Simulation summary

Task: estimate the DD-r2SCAN result for N on O's site next to N on O's site in monoclinic HfO2 (P21/c) (on the O site with 3 Hf neighbours at a mean 2.08 Å and the O site with 3 Hf neighbours at a mean 2.08 Å, net spin 1 μB at charge +3 and 2 μB at charge +2, in a metastable form at charge +2) (remark: it has rearranged away from the named sites; the host also self-traps holes; such barriers missed their lab check, and real ones can be far lower).
Answer: classical h⁺ capture barrier (CCD curve crossing, q$_{initial}$ = +2) 0.26 eV and Marcus barrier for hole capture in charge state +2 0.23 eV

Q: What does transition-state theory on PBEsol give for a silver adatom on rhodium (110) (remark: the same calculation in r2SCAN+rVV10 missed its lab check on barriers)?
A: The hopping rate per path in the second easiest direction at 25 °C is 2.9e-06 s⁻¹, the hopping rate per path in the second easiest direction at 100 °C is 0.012 s⁻¹, the hopping rate per path in the second easiest direction at 250 °C is 160 s⁻¹ and the hopping rate per path in the second easiest direction at 400 °C is 31000 s⁻¹.

Q: What does r2SCAN+rVV10 give for the reaction WCl4* → WCl3* + Cl* (further dissociation; following WCl5 → WCl4* + Cl*; the grafted W is bonded to seven Cu of the surface) on Cu(111) clean surface (in-plane supercell area 0.88 nm²)?
A: The ΔE$_{ZPE}$ of activation is -0.01 eV and the ZPE correction to the reaction energy is -0.01 eV.

Task: estimate the DD-RSH-CAM result for Be on Sc's site in cubic Sc2O3 (Ia-3) (on the 24d site with 6 O neighbours at a mean 2.12 Å) (remark: a further charge may be stable; this method missed its lab check).
Answer: maximum stable charge state, q$_{max}$ 3 e and lowest charge state that is stable -1 e

Q: What does harmonic transition-state theory on RPBE//rev-vdW-DF2 give for the reaction TiCpCl2* → TiCl2* + (Cp)* on Si-terminated TiSi(210) (axes b < c < a) (remark: DFT didn't follow the whole path)?
A: The log10(k$_{1}$/s⁻¹), forward step, T = 200 °C is 1.8, the log10(k$_{1}$/s⁻¹), forward step, T = 300 °C is 3.9, the log10(k$_{1}$/s⁻¹), forward step, T = 400 °C is 5.3 and the log10 of the reverse rate constant in s⁻¹ at 300 °C, per site at unit coverages is 7.8.

Q: What does r2SCAN+rVV10//rev-vdW-DF2 give for Rh(PF$_{3}$) on Al/Rh-terminated RhAl(110) with 4.0 preadsorbed Al(CH$_{3}$) per nm² (slab cell with a surface area of 1.01 nm²) (remark: the same calculation in rev-vdW-DF2 missed its lab check on clean surfaces)?
A: The formation energy referenced to solid Rh and gas-phase HF, PH$_{3}$ and H$_{2}$ is -3.75 eV and the adsorption energy difference from the bare surface (positive if weaker) is -1.29 eV.

Q: What does PBEsol on HSE06 geometries give for a pair made of a Ge substitutional and a S substitutional in silicon-I (charge +1, spin 1/2, about C3v symmetry, nucleus: Si with 4 Si at 2.35 to 2.36 Å, 3.65 Å from the atom with the most spin, mean of 3 alike)?
A: The integrated spin magnetization in the atom's Voronoi volume is 0.020 electrons.

Task: estimate the DFT-r2SCAN result for a Zn atom (bonded to 4 O; 2.49 Å from the defect) at interstitial H (charge +1; as a hydroxyl; nearest metals Zn at 2.3 Å, Zn at 2.4 Å, Zn at 2.5 Å, Zn at 2.5 Å and Zn at 2.8 Å) in a-InZnO (In:Zn = 1:5) (remark: such values missed their lab check; a learned potential made the glass).
Answer: ⁶⁷Zn quadrupole coupling constant (C_Q) 22.9 MHz and quadrupolar asymmetry parameter η$_{Q}$ 0.81

Q: What does LAK on r2SCAN geometries give for an O atom (bonded to 1 Ga and 3 Zn; 3.79 Å from the defect) at an O vacancy (charge 0; the missing O was bonded to 2 Ga and 1 Zn; nearest metals Ga at 1.4 Å, Zn at 1.8 Å, Ga at 2.0 Å, Zn at 3.1 Å and Zn at 3.2 Å) in amorphous Ga-Zn oxide (Ga:Zn = 1:1) (remark: such values missed their lab check; a learned potential made the glass)?
A: The C_Q(¹⁷O) is 1.81 MHz.

Q: What does DFT-r2SCAN give for an O atom (bonded to 4 Zn; 2.48 Å from the defect) at an O vacancy (charge +2; the missing O was bonded to 4 Zn; nearest metals Zn at 1.9 Å, Zn at 2.1 Å, Zn at 2.4 Å, Zn at 3.0 Å and Zn at 3.3 Å) in a-GaZnO (Ga:Zn = 1:2) (remark: such values missed their lab check; a learned potential made the glass)?
A: The C_Q(¹⁷O) is -1.70 MHz and the quadrupolar asymmetry parameter η$_{Q}$ is 0.58.

Task: estimate the DFT-HSE06 result for O vacancy in the vicinity of the a-SiO$_{2}$/a-Al$_{2}$O$_{3}$ interface (3.2 Å into the a-Al$_{2}$O$_{3}$ layer from interface 2, bonded to 3 Al, E$_{F}$ at E$_{V}$(a-Al$_{2}$O$_{3}$), reference: O$_{2}$ molecules) (remark: one site in one model; not checked against measurements).
Answer: E$_{f}$ (q = 0) 6.24 eV and E$_{f}$ (q = -1) 11.97 eV

Task: estimate the optB86b-vdW result for a parallel bilayer of CdI$_{2}$-type ZnCl$_{2}$ on HfS$_{2}$, strained to a common lattice, AbC AbC stacked (site order bottom to top, uppercase = anion, coherently strained layers) (remark: not checked against measurements).
Answer: distance from the top atomic plane of the lower layer to the bottom atomic plane of the upper layer 3.020 Å, dipole potential step (upper vacuum relative to lower vacuum) 77.8 mV, interlayer shear frequency ω$_{S}$ in the rigid-layer model 17.5 cm⁻¹ and LB mode frequency (rigid-layer approximation) 34.9 cm⁻¹

Task: estimate the DFT-HSE06 result for a substitutional As impurity at the O site in alpha-aluminum oxide (R-3c, no. 167) (total magnetic moment 1 μB for q = +4 and 0 μB for q = +3) (remark: it has rearranged away from the named sites; an unsure charge correction; such values missed their lab check).
Answer: structural relaxation energy of the q = +4 state from the atomic positions of the q = +3 state 1.57 eV, Huang-Rhys parameter for charge state +4, from the relaxed geometry of charge state +3 31, effective phonon energy at charge +4, +4/+3 configuration coordinate 43 meV, structural relaxation energy of the q = +3 state from the atomic positions of the q = +4 state 1.61 eV, Huang-Rhys parameter for charge state +3, from the relaxed geometry of charge state +4 27 and effective phonon energy at charge +3, +4/+3 configuration coordinate 52 meV

Task: estimate the RPBE//rev-vdW-DF2 result for the reaction Si$_{3}$H$_{8}$* → SiH$_{3}$SiHSiH$_{3}$* + H* on Si-terminated NbSi$_{2}$(10-12) precovered with 7.8 CH$_{3}$ per nm² (slab cell with a surface area of 1.53 nm²) (remark: the surface itself rearranges; the layer rearranges into a higher form than its reference, and a lower one may exist; an adsorbed state may be short-lived; the barrier may be too high, as the path starts above the reactants' lowest state; may include a further rebuilding of the surface).
Answer: E$_{a}$,rev (from separately adsorbed products) 0.86 eV

Q: What does RPBE at r2SCAN's lattice give for a pair made of a substitutional Mg impurity at the Si site and a substitutional S impurity at the C site in 4H-silicon carbide (P6$_{3}$mc, no. 186) (4H polytype, charge +1, C3v symmetry, local vibrational mode: the 2nd highest of 2, mostly of atoms other than the defect's Mg, in a phonon gap) (remark: its lab check passed, but had no case like this)?
A: The harmonic wavenumber for a supercell of 96 lattice sites with single-k-point sampling is 661 cm⁻¹.

Q: What does DFT-PBEsol give for a CuInP$_{2}$S$_{6}$-type monolayer of CuLaP$_{2}$Se$_{6}$ (in a form with the mobile ion in the middle plane, moved towards the other metal, on the polar form's lattice) (remark: not checked against measurements)?
A: The energy difference ΔE vs. the polar structure is 122.95 meV per 10-atom cell.

Task: estimate the DFT-HSE06 result for a pair made of a substitutional N impurity at the O site and a substitutional Zr impurity at the Si site in alpha-quartz silicon dioxide (lowest formation energy configuration for each q) (remark: the pair may not be bound; depends on the cell's size; energies and stresses disagree on it; not checked against measurements).
Answer: pressure coefficient of ε(+1/0) − E$_{V}$ 123 meV/GPa and pressure dependence of the (+1/0) level depth below E$_{C}$, d(E$_{C}$ − E$_{T}$)/dP -18 meV/GPa

Q: What does optB88-vdW//rev-vdW-DF2 give for the reaction Si2H6* → 2 SiH3* on Si-terminated NiSi2(111) precovered with 1.7 PF3 per nm² (1.15 nm² cell) (remark: the same calculation in rev-vdW-DF2 missed its lab check on clean surfaces' barriers; an adsorbed state may be short-lived; only an estimate, as no saddle converged)?
A: The E$_{a}$,rev (from separately adsorbed products) is 1.99 eV.

Task: estimate the rev-vdW-DF2 result for H$_{2}$O* → OH* + H* on Ru(10-15) with 1.2 chd per nm² (1.69 nm² cell, chd: 1,3-cyclohexadiene) (remark: this method missed its lab check on clean surfaces' barriers).
Answer: activation barrier relative to the adsorbed reactant 0.59 eV and E$_{a}$,rev (from separately adsorbed products) 1.41 eV

Q: What does RPBE//rev-vdW-DF2 give for *CH$_{2}$C(CH)CH$_{2}$ → *CH$_{2}$C(C)CH$_{2}$ + *H on NiAl(100) (Al-terminated) (remark: not checked against measurements)?
A: The reaction energy with each species adsorbed separately is 0.50 eV.

Q: What does HSE06 on r2SCAN geometries give for an O atom (bonded to 3 In and 1 Zn; 3.01 Å from the defect) at an O vacancy with one H 2.7 Å away (charge -1; as H on metal; the missing O was bonded to 4 In; the metals nearest to the vacant site are In at 1.9 Å, In at 2.3 Å, In at 2.6 Å, In at 2.7 Å and In at 2.8 Å) in amorphous In-Ga-Zn-O (In:Ga:Zn = 3:1:1) (remark: such values missed their lab check; a learned potential made the glass; it may ionize in a larger cell; metals trap two of the electrons, and in HSE06 such forms are almost never as stable as charge +1; the sign means little, as η is near 1)?
A: The C_Q(¹⁷O) is 2.73 MHz.

Task: estimate the binary-encounter-Bethe (BEB) theory on G0W0 levels//ωB97X-D3(BJ) result for gaseous SnH2Et2 (name: diethyldihydridotin) (remark: not checked against measurements).
Answer: electron energy at which the ionization cross section peaks 66 eV

Q: What does optB88-vdW//rev-vdW-DF2 give for AlCl + H → Al + HCl (all species adsorbed on Al-terminated Ni$_{2}$Al$_{3}$(10-11)) (remark: the same calculation in rev-vdW-DF2 missed its lab check; probably too high; only an estimate, as no saddle converged)?
A: The activation barrier with respect to the separately adsorbed reactants is 2.40 eV.

Task: estimate the harmonic transition-state theory on optB88-vdW//rev-vdW-DF2 result for the reaction Mo(CH2CHCH2)Cp(CO)2* → Mo(cyclo[CCHCHCHCH])(CH2CHCH2)(CO)2* + H* on Mo(321) precovered with 10.8 NH per nm² (slab cell with a surface area of 1.67 nm²) (remark: the same calculation in rev-vdW-DF2 missed its lab check on clean surfaces' barriers; an adsorbed state may be short-lived; it may split as it lands; the barrier may be far too high, as the top wasn't joined to the reactant; no saddle, as the path falls straight to the products; may be too fast, as any rise to the separated fragments isn't counted).
Answer: log10(k$_{1}$/s⁻¹), forward step, T = 200 °C 5.0, log10(k$_{1}$/s⁻¹), forward step, T = 300 °C 6.1 and log10(k$_{1}$/s⁻¹), forward step, T = 400 °C 6.8